formula	space group	case	theory	remark	result
Li+In co-substituted rocksalt ZnO (cation-site fractions: 8.33% Li, 8.33% In)	-	stress-free, Zn$_{40}$Li$_{4}$In$_{4}$O$_{48}$ SQS supercell, one configuration	HSE06 on r²SCAN+rVV10 geometries	the same calculation in r2SCAN+rVV10 missed its lab check	energy relative to the wurtzite phase 168.6 meV per formula unit
SiCl$_{3}$CH$_{2}$CHCH$_{2}$ dissociation into CH$_{2}$CHCH$_{2}$ and SiCl$_{3}$ on the Si-terminated (011) surface of PtSi (lattice axes b < a < c)	-	-	rev-vdW-DF2	not checked against measurements	reaction energy (each species adsorbed separately) -0.43 eV
anatase TiO2 with 4 Sc for Ti and 4 Ta for Ti in 8 formula units	-	lowest arrangement found, stress-free, space group P2/c, the ideal anatase cell's axes a ≤ b	PBEsol on r²SCAN+rVV10 geometries	this method missed its lab check	optical permittivity along a 4.61; optical permittivity along b 4.61; optical permittivity along c 4.48
gaseous MoBr⁻	-	septet, anion of: molybdenum monobromide	ωB97X-D3(BJ)	-	Hirshfeld charge on the Mo atom -0.46 e; Hirshfeld charge on the Br atom -0.54 e; Hirshfeld spin population on the Mo atom 5.84; Hirshfeld spin population on the Br atom 0.16
transfer of one hydrogen atom from CH$_{3}$CH$_{2}$I* to the surface, leaving CH$_{2}$CH$_{2}$I*, on Ru(0001) initially covered with 1.9 EtCp groups/nm²	-	lateral cell area: 1.59 nm²	r²SCAN+rVV10//rev-vdW-DF2	the same calculation in rev-vdW-DF2 missed its lab check on clean surfaces' barriers; any barrier to entering the layer is left out; the saddle is mainly another motion than the bond's breaking; a reactant or product has no intact minimum; further bonds break past the saddle	energy of the transition state relative to the gas-phase reactant -1.29 eV
S on Ge's site in free-standing monolayer GeS (puckered)	-	-	r²SCAN+rVV10 + spin-orbit coupling	the same atoms are lower as another defect; such values missed their lab check	transition level above valence band (+1/0) -0.12 eV; transition level below conduction band (+1/0) 2.08 eV; transition level relative to the vacuum level (+1/0) -5.46 eV
the gas-phase dissociative ionization e⁻ + LaCl2(SMe) → LaCl2⁺ + SMe + 2 e⁻	-	-	CCSD(T)//ωB97X-D3(BJ)	not checked against measurements	thermochemical threshold energy at 0 K 9.68 eV
gas-phase reaction HF + cyclo[OSiH2OSiH2OSiH2OSiH2] → HOSiH2OSiH2OSiH2OSiH2F	-	second reactant: a molecular model of a siloxane ring of four Si; surface modeled: silica	transition-state theory with Eckart tunneling on PW6B95-D3(BJ)//ωB97X-D3(BJ)	not checked against measurements	log10 of the rate constant in cm³ molecule⁻¹ s⁻¹ (100 °C, high-pressure limit) -22.7; log10 of the rate constant in cm³ molecule⁻¹ s⁻¹ (200 °C, high-pressure limit) -20.7; log10 of the rate constant in cm³ molecule⁻¹ s⁻¹ (300 °C, high-pressure limit) -19.3; log10 of the rate constant in cm³ molecule⁻¹ s⁻¹ (400 °C, high-pressure limit) -18.3
free pair of neutral argon and zirconium atoms	-	energetically most favorable electronic state identified	scalar-relativistic r²SCAN	-	energy of the next electron configuration found above the lowest (0.7 Å apart) 0.77 eV; energy of the next electron configuration found above the lowest (0.8 Å apart) 0.90 eV; energy of the next electron configuration found above the lowest (0.9 Å apart) 0.33 eV; energy of the next electron configuration found above the lowest (1 Å apart) 0.01 eV; energy of the next electron configuration found above the lowest (1.1 Å apart) 0.01 eV; energy of the next electron configuration found above the lowest (1.2 Å apart) 0.27 eV
CH$_{3}$CH(a) → CH$_{3}$C(a) + H(a) on Al$_{3}$Sc(111)-Al/Sc	-	-	optB88-vdW//rev-vdW-DF2	not checked against measurements	reaction energy (each species adsorbed separately) 0.47 eV
beta-silicon nitride	P6$_{3}$/m, No. 176	Ti–vacancy complex (TiSi–VN), charge -1, on the N site with 3 Si at 1.73 Å, atom: Si with 3 N at 1.78 to 1.81 Å, 1.6 Å from the defect	PBEsol ΔSCF on r²SCAN geometries	such values missed their lab check; the frozen core may make Si's shifts 10 to 20% too large	core-level Si 2p binding-energy shift (relative to the perfect crystal) -1.60 eV
Y-doped, O-deficient tetragonal Hf$_{0.5}$Zr$_{0.5}$O$_{2}$ (P42/nmc) with Y on 6.25% of cation sites and compensating vacancies on 1.56% of O sites	-	Hf$_{15}$Zr$_{15}$Y$_{2}$O$_{63}$ SQS supercell, one configuration, matched to the polar phase's (001) plane at +1% biaxial strain, own lowest-energy orientation	DFT (LDA)	the same calculation in r2SCAN+rVV10 missed its lab check; the tetragonal cell is distorted, and is tetragonal only on average	mean static permittivity (at fixed strain) 37.4; static permittivity normal to the film (at fixed strain, with its fourfold axis in the film's plane) 44.2; lowest principal static permittivity (at fixed strain) 22.9; middle principal static permittivity (at fixed strain) 33.8; highest principal static permittivity (at fixed strain) 55.4